DFT results

Formula & Space group & Case & Theory & Volumetric strain [%] \\
\hline
ordered Ba$_{0.5}$Sr$_{0.5}$HgSb & P$\bar{3}$m1 & at 4 GPa & r2SCAN & -9.300 \\